Simulation summary

Compound & Symmetry & Functional & Formation energy [eV atom⁻¹] \\
\hline
Pd$_3$TeS$_5$ & Cm & SCAN+rVV10 & -0.35 \\
FrRb$_2$Ag$_3$Bi$_2$ & R$\bar{3}$m & HSE & -0.32 \\